Computed values

Task: estimate the G0W0 from HSE06 with spin-orbit coupling result for TiRuSi (No. 62).
Answer: inversion energy by G0W0 (negative if inverted) 0.42 eV and margin of the class by G0W0 0.42 eV

Task: estimate the r2SCAN+U result for Mn₅V₄O₁₂ (No. 15).
Answer: lowest optical vibration at Γ 85 cm⁻¹

Q: What does DFT-r2SCAN give for Hf6O (R-3)?
A: The volume is 19.4 Å³ per atom.

Task: estimate the DFT-r2SCAN result for Ir2InB2 (I4/mmm).
Answer: formation energy -0.24 eV per atom